Calculated properties

Crystal; System; Theory; Remark; Result
reaction Mo(acac)3* + O* → Mo(acac)2* + CH3C(O)2CHC(CH3)O* on Mo(110); acac: acetylacetonate; harmonic transition-state theory on RPBE//rev-vdW-DF2; "a much lower path may exist; only an estimate, as no saddle converged"; "log₁₀(k1/s⁻¹), forward step, per site with θ = 1 for each adsorbed reactant, T = 200 °C -6.8; log₁₀(k1/s⁻¹), forward step, per site with θ = 1 for each adsorbed reactant, T = 300 °C -3.2; log₁₀(k1/s⁻¹), forward step, per site with θ = 1 for each adsorbed reactant, T = 400 °C -0.8; log10 kb (s⁻¹ per site, unit coverages) at 300 °C 5.3"
cyclo[CH2CH2CHCHCH2CHCHCH]* + * → cyclo[CCH2CH2CHCHCH2CHCH]* + H* over Rh(211); -; harmonic transition-state theory on rev-vdW-DF2; this method missed its lab check on barriers; "log10 k_fwd (s⁻¹) at 200 °C 10.6; log10 k_fwd (s⁻¹) at 300 °C 11.0; log10 k_fwd (s⁻¹) at 400 °C 11.3; log10 kb (s⁻¹ per site, unit coverages) at 300 °C 7.2"
cyclo[C(C)CHCHCHCH]* + * → cyclo[C(C)CCHCHCH]* + H* over Ir(211); -; harmonic transition-state theory on RPBE//rev-vdW-DF2; -; "log10 k_fwd (s⁻¹) at 200 °C 4.4; log10 k_fwd (s⁻¹) at 300 °C 5.9; log10 k_fwd (s⁻¹) at 400 °C 7.0; log10 kb (s⁻¹ per site, unit coverages) at 300 °C 4.9"
reaction cyclo[C(C)CCHC(CC)CHCH]* → CCHC(CC)CHCHCC* on Ru(0001) precovered with 9.8 O per nm²; in-plane cell area 1.02 nm²; harmonic transition-state theory on rev-vdW-DF2; "this method missed its lab check on clean surfaces' barriers; the layer rearranges into a higher form than its reference, and a lower one may exist"; "log10 k_fwd (s⁻¹) at 200 °C 1.1; log10 k_fwd (s⁻¹) at 300 °C 3.4; log10 k_fwd (s⁻¹) at 400 °C 5.0"
Co(CH2CHCH)(CO)3* dissociation to Co(CO)3* + CH2CHCH* on CoSi2(111)-Si; -; harmonic transition-state theory on rev-vdW-DF2; "this method missed its lab check on barriers; further bonds break past the saddle"; "log10 k_fwd (s⁻¹) at 200 °C 8.7; log10 k_fwd (s⁻¹) at 300 °C 9.4; log10 k_fwd (s⁻¹) at 400 °C 9.9; log10 kb (s⁻¹ per site, unit coverages) at 300 °C 4.1"
the reaction CH3C(CH2)NC* → CH3C(CH2)N* + C* on Ni/Si-terminated NiSi(111); -; harmonic transition-state theory on rev-vdW-DF2; "this method missed its lab check on barriers; the surface itself rearranges; the barrier may be far too high, as the path may not begin at the reactant's lowest pose"; "log10 k_fwd (s⁻¹) at 200 °C -0.4; log10 k_fwd (s⁻¹) at 300 °C 2.1; log10 k_fwd (s⁻¹) at 400 °C 3.9; log10 kb (s⁻¹ per site, unit coverages) at 300 °C -0.9"
fragmentation of surface-bound SiCl2OCH(CH3)2 into surface-bound CH3CH(CH3)O and SiCl2 on the Si-terminated (021) plane of C49-type TiSi2 (a shortest, b longest); -; harmonic transition-state theory on RPBE//rev-vdW-DF2; -; "log10 k_fwd (s⁻¹) at 200 °C 9.2; log10 k_fwd (s⁻¹) at 300 °C 10.0; log10 k_fwd (s⁻¹) at 400 °C 10.5; log10 kb (s⁻¹ per site, unit coverages) at 300 °C 6.0"
reaction Ru(CH3C(O)CC(CH3)O)(acac)* → Ru(acac)* + CH3C(O)CC(CH3)O* on Ru/Si-terminated CsCl-type RuSi(110); acac: acetylacetonate; harmonic transition-state theory on RPBE//rev-vdW-DF2; the saddle has no imaginary mode on a rigid slab; "log10 k_fwd (s⁻¹) at 200 °C 5.2; log10 k_fwd (s⁻¹) at 300 °C 6.7; log10 k_fwd (s⁻¹) at 400 °C 7.8; log10 kb (s⁻¹ per site, unit coverages) at 300 °C -6.7"
the reaction Ta(CH3)* → Ta(CH2)* + H* on Si-terminated TaSi2(10-12); -; harmonic transition-state theory on optB88-vdW//rev-vdW-DF2; "the same calculation in rev-vdW-DF2 missed its lab check on barriers; the barrier may be too low, as DFT didn't follow the whole path"; "log10 k_fwd (s⁻¹) at 200 °C 1.4; log10 k_fwd (s⁻¹) at 300 °C 3.2; log10 k_fwd (s⁻¹) at 400 °C 4.4; log10 kb (s⁻¹ per site, unit coverages) at 300 °C 6.7"